Ti4N3 (R-3m, #166) by PBEsol (remark: doubtful: the cell is unstable against strain in DFT) → second-order elastic constant C11 475.1 GPa, second-order elastic constant C12 124.1 GPa, second-order elastic constant C13 125.5 GPa, second-order elastic constant C33 451.6 GPa, second-order elastic constant C44 -145.8 GPa
kesterite Cu2ZnGeTe4 by r²SCAN → computed largest gap near EF 0.324 eV, computed E_gap (HOMO-LUMO) 0.042 eV
Ti2RhC (R-3m) by SevenNet-0 (machine-learned potential) (remark: without LO-TO splitting) → highest optical phonon frequency at Γ 566 cm^-1
(110) TiNb surface (P4/mmm, #123), 7.2 Å thick film by PBEsol → electronic density of states near the Fermi level (within about 0.2 eV) 1.710 states/eV per atom
In4P3As (P3m1, #156) by PBEsol (remark: doubtful: the gap is so narrow that the bands may be inverted) → effective mass of electrons 0.03 mₑ
(110) Ba2PoMnO6 surface (Fm-3m, #225), 8.7 Å thick film by vdW-DF-C09 (remark: not the ground state) → maximum spin magnetic moment on a single atom 3.647 μ_B
GaAlAsSb (Pmm2), (010) surface, 14.6 Å film by r2SCAN+D4+SOC (remark: doubtful: it includes the strain energy of another functional's geometry) → γ_surf 0.76 J/m²
Yb2O2S (P-3m1), neutral O vacancy, 30-atom cell by GAM → electronic density of states near the Fermi level (within about 0.4 eV) 0.149 states/eV per atom
Ge2Si9C (Cm, #8), substitutional Ga on the Si site (Ga_Si) (site 3 of 5), 1 in every 36 substituted by r²SCAN → cell parameter a 6.500 Å, lattice parameter b 11.23 Å, lattice parameter c 6.509 Å, average distance from the dopant site to its 4 nearest neighbors 2.363 Å, ΔV/V (per-atom volumes) 0.252 %
Ru5NiAl6 (P4/mmm, #123), substitutional Fe on the Ru site (Fe_Ru) (site 3 of 3), 1 in every 20 substituted by r2SCAN+rVV10 → electronic density of states near the Fermi level (within about 0.4 eV) 0.569 states/eV per atom, near-EF spin polarization -4.50 %, maximum spin magnetic moment on a single atom 2.751 μ_B
BaZn (Pm-3m, #221) by PET-OMat-S (machine-learned potential) → atomic volume 35.1 A^3/atom
LiCaGaN2 (P21/c), (010) surface, 13.8 Å film by PBEsol → γ_surf 1.40 J/m²
(010) Cd2HgO3 surface (Imm2, #44), 5.4 Å thick film by r²SCAN → ionization potential 5.59 eV
(10-10) Sc2ZrN3 surface (P-3m1, #164), 8.3 Å thick film by r²SCAN → γ_surf 2.89 J/m²
RbGeFBr2 (P21/m), neutral Br vacancy, 40-atom cell by HSE06 → computed largest gap near EF 2.522 eV, computed E_gap (HOMO-LUMO) 1.720 eV, total magnetization of the cell 1 μ_B
(101) WGe2 surface (I4/mmm, #139), 12.3 Å thick film by r²SCAN → average nearest-neighbor distance 2.644 Å, film thickness (nucleus to nucleus) 11.26 Å, closest atom–atom distance 2.613 Å